First-principles data

K8NaLi3As4 in Imm2, orthorhombic, at the lattice parameters of K8NaLi3P4 / TPSS / calculated band gap 0.54 eV
Y2V2O7 in Fd-3m, at 6 GPa / PBEsol+DMFT / calculated band gap 0.66 eV
orthorhombic SrMoO3, biaxially strained by -1.6% in the (001) plane / HSE06 / calculated band gap 0.00 eV
Hf4Pd4TlInSb2 in I-4 / MN12-SX / calculated band gap 0.66 eV
Mn4FePtNi4 in P4/m, tetragonal / PBEsol / calculated band gap 0.00 eV
C10H5F5Fe in P21/m, at 3 GPa / r²SCAN+rVV10 / calculated band gap 3.12 eV
BiSeBr in P3m1, trigonal / LDA / calculated band gap 1.15 eV; vs lab value: BiSeBr (Pnma): optical gap 1.54 eV (light polarised E perpendicular to c)
NaCaScF6 in P3, on the lattice of NaCaYF6 / HSE06 / calculated band gap 8.49 eV
Mo2TiSi2C5 in P3m1, trigonal / MS1 / calculated band gap 0.00 eV
CuBSeS in P-4, tetragonal / r²SCAN / calculated band gap 1.84 eV
Cl in Pbca, orthorhombic / B1WC / calculated band gap 3.09 eV
TiVCu in Cmmm, orthorhombic / optB88-vdW / calculated band gap 0.00 eV
CrN2 in P63/mmc, hexagonal / HSE06 / calculated band gap 0.79 eV
C4H3F2N in Pbca, orthorhombic, external pressure of 3 GPa / GW (G0W0@r²SCAN) / calculated band gap 5.80 eV
Nb3Cr3C2N4 in P3m1, trigonal / PBEsol+DMFT / calculated band gap 0.00 eV
Co3CuAl4 in P3m1, trigonal / HISS / calculated band gap 0.00 eV